We ran r2SCAN on Pt$_2$NiCuAl$_2$ (space group R3m) (under +6.75% shear between [1-100] and [11-20]) and found that its lowest optical-branch frequency at the BZ center (negative for an imaginary mode) is 62.14 cm-1.

When V$_4$MoAl (space group P4/mmm) (external pressure of 6 GPa) is calculated with HSE06, the volume is 13.3 Å^3/atom.

We ran PBEsol on Tl$_3$H$_2$Br (space group Immm) (external pressure of 1.5 GPa) and found that its DOS near E$_F$ (about ±0.2 eV) is 0.230 states/eV per atom.

When Al2PAs (space group P3m1) (+1.5% uniaxial strain along [0001]) is calculated with DD-r2SCANH, the calculated VBM–CBM gap is 2.56 eV.

When Ga$_5$As$_4$Sb (space group Imm2) is calculated with PET-OMAD-S (machine-learned potential), the shear modulus (VRH average) is 36.17 GPa, the polycrystalline Young's modulus (Hill) is 90.32 GPa, the Poisson's ratio (Hill) is 0.248, the calculated Vickers hardness (empirical relation) is 5.462 GPa, the polycrystalline longitudinal sound velocity is 4.484 km s⁻¹ and the v$_t$ (polycrystal) is 2.594 km s⁻¹.

When BiSbSeTe$_2$ (space group P2/m) (uniaxial strain ∥ [010]: -1.5%) is calculated with PET-OMAD-S+D3(BJ) (machine-learned potential) (remark: without LO-TO splitting), the highest phonon wavenumber at q = 0 (without LO–TO splitting) is 167 cm-1.

We ran r2SCAN on Mg$_2$Cd$_2$SeS$_3$ (space group P1) and found that its average distance between S and its 4 nearest neighbours is 2.528 Å.

We ran PBEsol on LaIn$_4$AgS$_8$ (space group R3m) and found that its volume is 23.8 Å^3/atom.

We ran r2SCAN on Hf$_6$N$_2$O (space group P-31m) (external pressure of 7.5 GPa) and found that its length of lattice vector a is 5.506 Å, its lattice parameter c is 5.049 Å, its volumetric mass density is 13.97 g/cm³, its mean nearest-neighbour distance is 2.219 Å, its minimum first-shell distance around Hf is 2.215 Å and its longest Hf bond length in the first coordination shell is 2.246 Å.

When Hg$_5$SeTe$_4$ (space group Imm2) is calculated with PBEsol, the compression modulus is 43 GPa.

We ran mBEEF on CaBeSe$_2$ (space group Cm) (remark: doubtful) and found that its direction-averaged hole mass m$_h$ (harmonic mean) is 1.311 m_0.

When NbNiCuAl (space group P6$_3$mc) is calculated with PET-OMat-S (machine-learned potential), the ΔE$_f$ is -0.28 eV atom⁻¹.